Simulation summary

amorphous mixed oxide of indium, gallium and zinc in the atomic proportions 4:2:3, H atom (neighbours Zn at 1.58 Å (which has 3 O), Ga at 1.76 Å (4 O); nearest O at 2.35 and 2.44 Å) at an O vacancy holding one H (charge -1; as H on metal; the missing O was bonded to 1 In, 1 Ga and 2 Zn; nearest metals Zn at 1.6 Å, In at 2.0 Å, In at 2.2 Å, Zn at 2.3 Å and Ga at 3.0 Å) by HSE06 on r2SCAN geometries (remark: such values missed their lab check, which had only other elements; a learned potential made the glass; it may ionize in a larger cell; metals trap two of the electrons, and in HSE06 such forms are almost never as stable as charge +1) → C_Q(²H) 0.091 MHz, quadrupole asymmetry parameter η 0.21
CH4 on bare tetragonal rutile TiO2(110), coverage 0.87 × 10¹⁴ cm⁻², molecular state by r2SCAN+rVV10 (remark: depends on the slab's thickness) → adsorption energy (negative if bound) -0.30 eV
non-crystalline In-Zn oxide of metal composition In:Zn = 1:3, H atom (neighbours Zn at 1.77 Å (which has 4 O), Zn at 1.90 Å (4 O), In at 2.10 Å (5 O); nearest O at 2.50 and 2.54 Å) at interstitial H (charge -1; as H on metal; nearest metals Zn at 1.8 Å, Zn at 1.9 Å, In at 2.1 Å, Zn at 2.9 Å and Zn at 3.0 Å) by LAK on r2SCAN geometries (remark: such values missed their lab check, which had only other elements; a learned potential made the glass; usually not the lowest form at this charge; the sign means little, as η is near 1) → C_Q(²H) 0.032 MHz, quadrupole asymmetry parameter η 0.93
gaseous RhO, name: rhodium monoxide by ωB97X-D3(BJ) → E_ZPE 0.054 eV, ωe 870 cm-1
amorphous mixed oxide of indium, gallium and zinc in the atomic proportions 3:1:1, O atom (bonded to 4 In; 3.76 Å from the defect) at an O vacancy (charge 0; the missing O was bonded to 3 In; nearest metals In at 1.7 Å, In at 2.0 Å, In at 2.6 Å, Zn at 3.3 Å and In at 3.6 Å) by DFT-r2SCAN (remark: such values missed their lab check; a learned potential made the glass) → oxygen-17 quadrupolar coupling C_Q -2.51 MHz, quadrupole asymmetry parameter η 0.89
a-Al2O3 (7.2 OH/nm²), surface Al atom (bonded to 4 O; 3.0 Å below the adsorbate-free surface's top heavy atom) beside reacted Hf(NEtMe)4 (turned into C12H33HfN4 (with H from the slab, on O)), adsorbed at an areal density of 0.45/nm² by r2SCAN on r2SCAN+rVV10 geometries (remark: one small patch, and a learned potential made the glass; the surface is metastable, as it has a lower form; other products may be lower) → net Bader charge of the aluminum atom in the ground state 2.48 e, Bader charge of Al with the core hole (hole charge included) 2.94 e
ZnInGaO4 in R3m, scandium-on-indium substitution (ScIn) by DFT-HSE06 → only thermodynamically stable charge state 0.00 e
H-passivated GaN(0001), except at the reaction site, reaction InCH3(g) + NH2* → NH(InH(CH3))* (insertion in a surface bond) at a surface Ga atom, H coverage of 3/4 monolayer, adjacent Ga-H group, surface supercell of 1.05 nm² by r2SCAN+rVV10 (remark: the surface rearranged as it relaxed) → change in activation energy on including ZPE, with the adsorbed state as the initial state -0.19 eV, zero-point energy correction to the transition-state energy relative to the separated reactants -0.11 eV, ZPE correction to the adsorption energy of the unreacted adsorbed state 0.08 eV, change in zero-point energy from the separated reactants to the product -0.05 eV
gaseous InMe(nBu), name: butyl(methyl)indium by CCSD(T)//ωB97X-D3(BJ) (remark: not checked against measurements) → vertical ionization energy 6.52 eV, IE_ad 5.55 eV, electron affinity at the fixed neutral geometry 0.87 eV, AEA 1.37 eV, vertical electron detachment energy of the anion 1.56 eV
gallium substituted for one titanium atom lying 4.2 Å beneath the aluminum-terminated (110) surface of gamma TiAl, indexed on the four-atom unit cell by BEEF-vdW on rescaled rev-vdW-DF2 geometries (remark: the same calculation in rev-vdW-DF2 missed its lab check on pure metals) → ΔE_sub (Ga from GaH3(g) − 3/2 H2(g), Ti to Ti(s)) -1.23 eV
Pca2₁ Hf0.5Zr0.5O2 with 6.25% Gd on cation sites, compensated by vacancies on 1.56% of O sites, (111) film, +3% biaxial strain, Hf15Zr15Gd2O63 SQS cell, single domain, axis 1 = long axis, axis 3 ∥ P (fluorite reference) by r2SCAN+rVV10 → clamped-ion contribution to the piezoelectric constant e33 0.53 C/m2, e33, ionic part -2.65 C/m2, elastic constant C33 without internal-strain relaxation 409 GPa
the gas-phase protolysis MoO2Cl2 + HCOOH → MoO2(HCOO)Cl + HCl by transition-state theory with Eckart tunneling on PW6B95-D3(BJ)//ωB97X-D3(BJ) (remark: the same calculation in ωB97M-V missed its lab check on rates) → log10 of the bimolecular rate constant in cm³/(molecule·s) at 100 °C (high-pressure limit) -19.3, log10 of the bimolecular rate constant in cm³/(molecule·s) at 200 °C (high-pressure limit) -18.3, log10 of the bimolecular rate constant in cm³/(molecule·s) at 300 °C (high-pressure limit) -17.6, log10 of the bimolecular rate constant in cm³/(molecule·s) at 400 °C (high-pressure limit) -17.1
rutile TiO2 with 1 Mg for Ti and 2 Sb for Ti in 8 formula units, lowest arrangement found, stress-free, space group Imm2, the ideal rutile cell's axes a ≤ b, single domain at 0 K and fixed strain by r2SCAN+rVV10 with PBEsol's Born charges and ε∞ (remark: this method missed its lab check; the cell is polar, so this may be a frozen ferroelectric's response; undoped rutile TiO2 comes out much too soft) → effective k value along b over ±1 MV/cm 89.6, P_ind along b at 1 MV/cm 7.85 μC cm⁻², b-axis energy storage density (ESD) at 1 MV/cm 3.46 J/cm³
amorphous In-Ga-Zn oxide (In:Ga:Zn = 1:1:4), O atom (neighbours Zn at 1.90 Å (which has 4 O), Zn at 1.95 Å (4 O), Zn at 2.03 Å (4 O), Zn at 2.07 Å (4 O)), defect-free, quenched sample 2, 1 eV broadening, energy scale calibrated to ZnO's measured peak by r2SCAN with half a core hole (remark: such values missed their lab check; a learned potential made the glass) → O K-edge absorption threshold (taken at a cross-section of 0.25 Mb) 531.96 eV, O K-edge absorption centroid position in the 528–548 eV window 539.25 eV, O K-edge XANES peak energy (peak 1 of 4) 534.8 eV, O K-edge NEXAFS peak energy (2nd peak out of 4) 537.3 eV, O K-edge absorption peak energy (3rd of 4 peaks) 540.4 eV, O K-edge XAS peak position (4th of 4 peaks) 545.1 eV
CH3 + I channel of gas-phase CH3I dissociation by ωB97M-V//ωB97X-D3(BJ) (remark: not checked against measurements) → bond strength (BDE, 0 K) 2.32 eV
amorphous SiO2 with a methylated surface, used as a model of SiOCH, having 2.8 Si-CH3 and 1.4 OH per square nanometer, inhibitor layer of (3-aminopropyl)triethoxysilane (bound by APTES + H* → SiC7H18NO2* + C2H6O), 1.45 nm² periodic slab model by ωB97M-V//r2SCAN+rVV10 (remark: r2SCAN+rVV10 missed its lab check on layers' densities and losses; another form might fill its gaps; one patch of a glass that a learned potential made; the slab may have a lower form; this layer may not form) → coverage-dependent reaction energy per added molecule (0 to 0.7 molecules per nm²) -1.01 eV, coverage-dependent reaction energy per added molecule (0.7 to 1.4 molecules per nm²) 0.34 eV
an isolated pair of neutral Tc and Hg atoms, lowest electronic state found, head-on collision, by centre-of-mass energy by scalar-relativistic LDA (remark: not checked against measurements) → r_min at 1 eV 2.152 Å, r_min at 3 eV 1.997 Å, r_min at 10 eV 1.769 Å, r_min at 30 eV 1.515 Å, r_min at 100 eV 1.223 Å, r_min at 300 eV 0.978 Å
indiffusion of atomic fluorine at the aluminum/nickel-terminated NiAl(110) surface, 1.4 F nm⁻², initial state: lowest-energy site ≤ 2.15 Å deep, final state: lowest-energy site 2.15–4.3 Å deep by RPBE + harmonic transition-state theory on rescaled rev-vdW-DF2 geometries and vibrations (remark: not checked against measurements) → lg(k/s⁻¹) at 200 °C 8.3, lg(k/s⁻¹) at 300 °C 9.1, lg(k/s⁻¹) at 400 °C 9.6
CH3C adsorbed on Al-terminated Al3Ta(110) by rev-vdW-DF2 → nearest-neighbour C_ads–Al_surf distance 1.97 Å, nearest-neighbour C_ads–Ta_surf distance 2.23 Å, r(C–C) within the adsorbate 1.52 Å, longest C-H bond length in the adsorbate 1.11 Å
the gas-phase dissociative ionization e⁻ + NiMe2 → NiMe⁺ + CH3 + 2 e⁻ by r2SCAN-D4//ωB97X-D3(BJ) (remark: not checked against measurements; a ground state's spin is unsure) → 0 K thermochemical threshold energy 9.91 eV
Pca2₁ HfO2 with 12.5% Gd on cation sites, compensated by vacancies on 3.12% of O sites, (001) film, +2% biaxial strain, Hf28Gd4O62 SQS cell, single domain, axis 1 = long axis, axis 3 ∥ P (fluorite reference) by DFT-PBEsol (remark: not checked against measurements) → stiffness tensor element c44 71 GPa, stiffness tensor element c55 33 GPa, stiffness tensor element c66 86 GPa
interstitial H near the interface of pseudomorphic Si0.5Ge0.5 on Si(001), 0.0 Å into the Si from interface 1, bonded to 1 Ge + 1 Si at charge +1, bonded to 1 Si at charge -1 by TASK (remark: one site in one model; a metastable level in HSE06; the same calculation in HSE06 missed its lab check) → thermodynamic charge transition level ε(+1/0) referenced to the Si0.5Ge0.5 valence band maximum 0.31 eV
the reaction BCl2* → BCl* + Cl* on Ru(0001) precovered with 23.6 B per nm², 1.02 nm² cell by harmonic transition-state theory on RPBE//rev-vdW-DF2 (remark: the layer has a lower arrangement that the search missed; the barrier may be too high, as the path starts above the reactants' lowest state; the surface itself rearranges; the layer rearranges into a lower form than its reference; the search may have missed a lower arrangement of the layer) → log10 kf(200 °C) in s⁻¹ 6.9, log10 kf(300 °C) in s⁻¹ 7.9, log10 kf(400 °C) in s⁻¹ 8.6
non-crystalline Ga-Zn oxide of metal composition Ga:Zn = 1:2, Zn atom (bonded to 4 O; 3.77 Å from the defect) at an O vacancy (charge 0; the missing O was bonded to 1 Ga and 2 Zn; nearest metals Ga at 1.5 Å, Zn at 1.6 Å, Zn at 2.0 Å, Ga at 3.1 Å and Zn at 3.6 Å) by DFT-r2SCAN (remark: such values missed their lab check; a learned potential made the glass) → ⁶⁷Zn quadrupolar coupling constant C_Q 25.1 MHz, quadrupole asymmetry parameter η 0.47
displacement of one H2O from [Cu(NO3)(H2O)3] by NO3⁻ to yield [Cu(NO3)2(H2O)2]⁻ in water, ligand, in any protonation state: nitrate by ωB97M-V/C-PCM//B3LYP-D4 with no outer waters (remark: the same calculation in ωB97M-V/SMD missed its lab check) → binding constant expressed as log10 K at 25 °C 0.9
tetragonal (P42/nmc) ZrO2 with Be on 3.12% of the cation sites and compensating vacancies on 1.56% of the O sites, stress-free, one quasi-random Zr31BeO63 cell by DFT-r2SCAN (remark: the same calculation in r2SCAN+rVV10 missed its lab check) → total energy relative to the ferroelectric orthorhombic phase (Pca21) 0.2 meV per formula unit
S substitution for Al at the coincidence-lattice interface between RhAl(110) and O-terminated α-quartz SiO2(0001), one solute per 1.25 nm² of interface, lattice-matched at 10:6 surface cells with a 0° twist, mismatch strain of 0.9% and -1.1% taken up by SiO2 by DFT-r2SCAN (remark: not checked against measurements; an idealized interface, with no sites tried inside the SiO2; the partner has distorted; a lower structure may exist; the conductor would break within itself first; the fracture surfaces are metastable; the bare oxygen-rich face may have a lower form) → fracture-surface segregation energy of a substitutional solute relative to bulk RhAl, solute on the RhAl side (negative if bound) -5.78 eV
β-Si3N4(0001) with 6.0 NH2 and 6.0 NH per nm², etch step (*N)2(*NH)Si(OH) + HCOOH(g) → (*N)(*NH)Si(OCHO)(OH) + *NH (HCOOH breaking the Si-N back bond (to *N)), 1.50 nm² cell by HSE06-D3(BJ)//r2SCAN+rVV10 with a ωB97M-V cluster correction (remark: r2SCAN+rVV10 missed its lab check on barriers; a higher saddle may lie on the way) → reaction barrier measured from the adsorbed initial state 1.92 eV, E(TS) − E(separated reactants) 1.23 eV, back-reaction barrier from an intermediate 0.20 eV, overall reaction barrier, taken as the greatest climb from any state to one after it 1.92 eV
dissociative electron attachment to gas-phase TiCl(NH3) producing TiCl⁻ and NH3 by PBE0-D3(BJ)//ωB97X-D3(BJ) (remark: not checked against measurements; a ground state's spin is unsure) → 0 K thermochemical threshold energy 0.13 eV
conversion of adsorbed WCl5 and adsorbed SiH3 into adsorbed WCl4 and adsorbed SiH3Cl on Si-terminated tetragonal WSi2(112) by harmonic transition-state theory on RPBE//rev-vdW-DF2 (remark: the saddle is mainly another motion than the bond's breaking; a reactant or product has no intact minimum; further bonds break past the saddle) → log₁₀(k1/s⁻¹), forward step, per site with θ = 1 for each adsorbed reactant, T = 200 °C 4.2, log₁₀(k1/s⁻¹), forward step, per site with θ = 1 for each adsorbed reactant, T = 300 °C 5.4, log₁₀(k1/s⁻¹), forward step, per site with θ = 1 for each adsorbed reactant, T = 400 °C 6.2
aqueous cleavage of the Si-C bond of Si(OH)3-CH=CH2 (a cluster model of a low-k film, as made or after a plasma) by HF, associative pathway, 3 additional explicit waters, etchant concentration 1 mol/L by r2SCAN-D4/SMD//B3LYP-D4 (remark: this method missed its lab check; the change with temperature is unreliable) → decadic logarithm of the Eyring–Polanyi rate per bond in s⁻¹ at 80 °C with etchant at 1 mol dm⁻³ -5.3
a-HfO2 (6.7 OH/nm²), reaction [I]* + HfCp(NMe2)3 → NMe2* + [I]Hf(C5H5)(NMe2)2 (HfCp(NMe2)3 = (cyclopentadienyl)tris(dimethylamido)hafnium) at a full inhibitor layer of iodoethane (bound by EtI → C2H5* + I*; 1.7 per nm²), less one molecule per cell,, 1.19 nm² supercell, gas pressure 10 Pa by transition-state theory on HSE06-D3(BJ)//r2SCAN+rVV10 (remark: not checked against measurements; one patch of a glass that a learned potential made; with estimated vibrations) → base-10 logarithm of the unimolecular rate constant from the adsorbed state in s⁻¹ at 250 °C -5.9